RhCuAl2 [P4/mmm, tetragonal]
functional: PET-OMat-S (machine-learned potential)
Voigt–Reuss–Hill shear modulus: 54.13 GPa
E_VRH: 144.6 GPa
elastic modulus C11: 177.8 GPa
elastic modulus C12: 128.1 GPa
elastic modulus C13: 133.2 GPa
elastic modulus C33: 176.5 GPa

Al4GaAsSb4 [Cm, monoclinic]
functional: PET-OMAD-S (machine-learned potential)
Voigt–Reuss–Hill shear modulus: 29.66 GPa
E_VRH: 75.00 GPa
ω_max(Γ) of the simulation cell: 331.2 cm^-1
ΔE_mix vs. Cm Ga5AsSb4 and Cm Al5AsSb4: 10.21 meV atom⁻¹
ν (Hill average): 0.264
HV (empirical estimate): 4.478 GPa

ScNbO4 [C2/c]
functional: GGA-PBE
Voigt–Reuss–Hill shear modulus: 48.05 GPa
E_VRH: 129.9 GPa
ω_max(Γ) of the simulation cell: 783.7 cm^-1
ν (Hill average): 0.352
polycrystalline longitudinal sound velocity: 6.507 km/s
transverse elastic wave velocity in the polycrystal: 3.112 km/s

CoNiCu2 [Pmmm, orthorhombic]
functional: MACE-MPA-0 (machine-learned potential)
Voigt–Reuss–Hill shear modulus: 68.28 GPa
E_VRH: 178.9 GPa
ν (Hill average): 0.310
polycrystalline longitudinal sound velocity: 5.292 km/s
transverse elastic wave velocity in the polycrystal: 2.778 km/s
Debye temperature from elastic constants: 410.0 K

Al3PAs2 [I-4m2, tetragonal]
functional: SevenNet-0 (machine-learned potential)
Voigt–Reuss–Hill shear modulus: 35.36 GPa
E_VRH: 91.95 GPa
elastic modulus C11: 130.0 GPa
elastic modulus C12: 40.40 GPa
elastic modulus C13: 60.10 GPa
elastic modulus C33: 109.3 GPa

Pd6SiGe2 [P-6, hexagonal]
functional: PET-OMat-S (machine-learned potential)
Voigt–Reuss–Hill shear modulus: 31.15 GPa
E_VRH: 87.17 GPa
ω_max(Γ) of the simulation cell: 293.6 cm^-1
ΔE_mix vs. P31m Pd2Ge and P31m Pd2Si: 7.091 meV atom⁻¹

MgCdZn2S4 [P3m1, trigonal]
functional: PET-MAD-S 1.6 (machine-learned potential)
Voigt–Reuss–Hill shear modulus: 23.10 GPa
E_VRH: 61.98 GPa
elastic modulus C11: 95.76 GPa
elastic modulus C12: 50.34 GPa
elastic modulus C13: 43.98 GPa
elastic modulus C33: 118.9 GPa

Ga6P2NAs3 [P31m]
functional: PET-OMat-S (machine-learned potential)
Voigt–Reuss–Hill shear modulus: 45.70 GPa
E_VRH: 113.6 GPa
ω_max(Γ) of the simulation cell: 506.4 cm^-1
ΔE_mix vs. P3m1 Ga2PAs and P3m1 Ga2NAs: -26.21 meV atom⁻¹

HgZnSe2 [P3m1, trigonal]
functional: GGA-PBEsol
remark: doubtful
Voigt–Reuss–Hill shear modulus: 18.07 GPa
E_VRH: 48.95 GPa
elastic modulus C11: 76.20 GPa
elastic modulus C12: 45.40 GPa
elastic modulus C13: 39.46 GPa
elastic modulus C33: 105.4 GPa

Al4Sb3As [P-43m, cubic]
functional: PBE+D3(BJ)
Voigt–Reuss–Hill shear modulus: 31.51 GPa
E_VRH: 79.97 GPa
ω_max(Γ) of the simulation cell: 357.7 cm^-1
ΔE_mix vs. F-43m AlAs and F-43m AlSb: 22.77 meV atom⁻¹
ν (Hill average): 0.269
HV (empirical estimate): 4.758 GPa

K2BiSbO6 [R3, rhombohedral]
functional: GGA-PBE
Voigt–Reuss–Hill shear modulus: 26.67 GPa
E_VRH: 69.19 GPa
ω_max(Γ) of the simulation cell: 593.7 cm^-1
ΔE_mix vs. R-3 KSbO3 and R-3 KBiO3: 2.031 meV atom⁻¹
ν (Hill average): 0.297
polycrystalline longitudinal sound velocity: 4.334 km/s

Al4PN3 [P-43m, cubic]
functional: GGA-PBE
Voigt–Reuss–Hill shear modulus: 80.97 GPa
E_VRH: 204.2 GPa
ω_max(Γ) of the simulation cell: 566.4 cm^-1
ΔE_mix vs. F-43m AlN and F-43m AlP: 278.6 meV atom⁻¹
ν (Hill average): 0.261
HV (empirical estimate): 12.23 GPa